Within r²SCAN, a free-standing 0.63 nm diameter [0001] nanowire of Al3Ir (P63/mmc) (16 atoms per repeat, as Al12Ir4, in a competing spin state with moments of up to 0.12 μB that sum to 0.3 μB) (remark: partly reconstructed from the ideal cut) is found to have a total energy relative to the non-spin-polarised solution (per cell of 16 atoms) of -0.007 eV.